Computed values

At the RPBE//rev-vdW-DF2 level, the reaction dmbd* → CH3C(CH)C(CH2)CH3* + H* on Al/Ru-terminated RuAl(110) (dmbd: 2,3-dimethylbutadiene) (remark: not checked against measurements) shows a reaction energy for separately adsorbed reactants and products of 0.07 eV.
At the r²SCAN+rVV10 level, W_Ti at the 90° head-to-tail (101) DW in tetragonal PbTiO3 (q = +2, defect site (0.5, 0.5, 0.5) in the nonpolar parent cell, 89 Å² of wall per defect) (remark: not checked against measurements; the periodic cell distorts the wall's potential step; uncorrected for its images' field, which can attract the wall) shows a binding energy of the defect to the domain wall, positive for attraction of 0.103 eV and a defect energy offset between the two domains, magnitude of 0.001 eV.
At the ωB97X-D3(BJ) level, the gas-phase proton-transfer reaction RhF6 + HCl → RhClF5 + HF shows an entropy of reaction at 298 K and 1 bar of 26.4 J/(mol K) and a zero-point energy difference (products minus reactants) of 0.7 kJ mol⁻¹.
According to rev-vdW-DF2, the band of the Si-O stretch of OH bonded to Si (mixed with the motion of the slab's own bonds; 3 modes per cell) at the reacting site after the step Mo(CO)6 → Mo(CO)5* + CO on SiO2(101) (α-cristobalite, 4.9 single silanols/nm²) (cell covering 1.6 square nanometres) (remark: not checked against measurements; the product may have lower forms) has an IIR per cell (E ⊥ surface) of 150 km/mol.
According to DLPNO-CCSD(T)/CBS//B3LYP-D4 plus ωB97M-V/SMD solvation, the cleavage of the Si-C bond of SiF3-CH2Cl by water in aqueous solution, with SiF3-CH2Cl as a cluster model of a low-k film as made or after a plasma (in neat water with 3 additional explicit waters, associative route) (remark: this method missed its lab check; no saddle was found, so a constrained structure stands in for it) has an activation free energy from the separated reactants to the first transition state (Si–O bond formation) at 25 °C of 24.0 kJ mol⁻¹.
According to HSE06 ΔSCF, an O atom (bonded to 1 H at 0.96 Å and 1 Ge at 1.73 Å with an angle of 117°; bonded to the added H; 2.0 Å into the amorphous GeO2 from the interface) at interstitial H (charge -1; 2.6 Å into the amorphous GeO2 from the interface) in a stack of GeO2-on-germanium system with (001) substrate orientation (remark: atoms' shifts narrowly missed their lab check; one small model of the interface; atoms move off their sites; the H stays a proton, with its electrons on the stack's own atoms) has a ΔEB(O 1s) relative to the same atom in the defect-free system of 0.83 eV.
According to CCSD(T)//ωB97X-D3(BJ), the gas-phase reaction between SiH(CH3)3 and CH3 yielding SiH(CH2)(CH3)2 and CH4 by abstraction (remark: the same calculation in ωB97M-V missed its lab check on activation energies) has a doublet TS enthalpy relative to isolated reactants (T = 298 K) of 52.8 kJ mol⁻¹.
According to rev-vdW-DF2, SiCl3 adsorbed on N-precovered (11.8 nm⁻²) Si-terminated Mo3Si(110) (1.35 nm² of surface per periodic cell) (remark: the surface itself rearranges; the layer rearranges into a lower form than its reference; may include a further rebuilding of the surface) has a sum of net atomic Bader charges over the adsorbate of -0.21 e, a ΔΦ_ads of 0.23 eV and a wavenumber of the stiffest harmonic adsorbate mode of 554 cm⁻¹.
At the r²SCAN+rVV10 level, a neutral Se atom on As's site in bare AlAs(110) (cell cross-section 1.36 nm² parallel to the surface) shows a mean Se–host bond length with Se in the top atomic layer of 2.47 Å, a bond length averaged over all bonds from a second-atomic-layer Se atom to the host lattice of 2.53 Å, an avg. Se-host bond length (Se in atomic layer 3) of 2.56 Å, an average Se–host bond length in the fourth layer of 2.55 Å and an average Se–host bond length for Se in the sixth atomic layer of 2.55 Å.
According to DFT (r2SCAN), Ga substituting for Si complexed with a vacancy on the Ge sublattice in zinc-blende SiGe (ordered compound, not a random alloy, M_tot(q = +1) = 0 μB, M_tot(q = 0) = 1 μB) (remark: the same atoms are lower as another defect; one charge would lose its carrier to a band; such energies were too low in their lab check) has a vertical emission energy for recombination of a conduction band electron with the defect in charge state +1 of 0.75 eV.
At the optB86b-vdW level, a bilayer of GaSe-type GaInS2 (S-In-Ga-S from the bottom) on GaSe sliding from AbbA BccB to AbbA CaaC stacking (sites labeled bottom to top, uppercase for anions and lowercase for cations, strained to the same lattice parameter) (remark: not checked against measurements; sensitive to the choice of valence shells) shows an interlayer binding energy (in AbbA CaaC stacking) of 19.12 meV/Å², a sliding barrier (out of AbbA CaaC stacking) of 15.78 meV per unit cell, a sliding barrier per area (out of AbbA CaaC stacking) of 1.297 meV/Å², a sliding barrier (out of AbbA BccB stacking) of 14.04 meV per unit cell and a peak interlayer shear stress (out of AbbA CaaC stacking) of 295 MPa.
According to DFT (r2SCAN), Sb substituting for Pt in PtAl2 (platinum dialuminide) (Fm-3m) has a QTAIM atomic charge q(Sb) of -2.29 e, a μ(Sb) of 0 μB, a trace of the relaxation volume tensor of 13.9 Å³ and a minimum Sb-Al distance of 2.79 Å.
According to LAK with a full core hole on r²SCAN geometries, an O atom (neighbours Zn at 1.97 Å (which has 4 O), Zn at 2.09 Å (5 O), In at 2.10 Å (5 O), In at 2.18 Å (6 O)) in amorphous oxide with a metal composition of In:Ga:Zn = 2:1:2 (pristine, quenched model 7, 1 eV broadening, energies calibrated against the measured ZnO peak) (remark: not checked against measurements; a learned potential made the glass) has an O K-edge XANES peak height (absolute cross section, peak 1 of 2) of 0.94 Mb and an O K-edge absorption cross section at the 2nd of 2 peaks of 0.67 Mb.
According to DD-PBE0 on HSE06 geometries, Mg substituting for Ga complexed with Zn substituting for Ga in wurtzite gallium mononitride (charge 0, spin 1, about Cs symmetry, nucleus: Ga with 4 N at 1.94 to 1.95 Å, 4.91 Å from the atom with the most spin, mean of 2 alike) (remark: probably depends on the cell's size; the isotropic part lacks core polarization) has an isotropic hf interaction constant a of ⁶⁹Ga of -20.9 MHz and an axial hyperfine coupling constant b of ⁶⁹Ga (with A∥ = a + 2b) of 1.14 MHz.
According to transition-state theory on HSE06-D3(BJ)//r²SCAN+rVV10, the reaction Cl* + H* → HCl(g) (recombinative desorption) at two bonded surface atoms (In-Cl and P-H) on otherwise clean 2×2-reconstructed InP(111)A (cell cross-section 1.80 nm² parallel to the surface) (remark: r2SCAN+rVV10 missed its lab check on barriers; the products lie above the transition state) has a log10(k/s⁻¹) at 400 °C of 4.1, a log10(k/s⁻¹) at 550 °C of 5.7 and a log10(k/s⁻¹) at 700 °C of 6.9.
According to r²SCAN+rVV10, La/F co-substituted polar orthorhombic Hf0.5Zr0.5O2, La at 12.5% of the cation sublattice and F at 6.25% of the anion sublattice (σ = 0, single SQS configuration, Hf14Zr14La4O60F4) has an εr^S (static, mean) of 23.9, a static dielectric constant along the long a axis at fixed strain of 20.6, a clamped static relative permittivity along b of 24.7 and a low-frequency dielectric constant along [001], the polar axis, at constant strain of 26.3.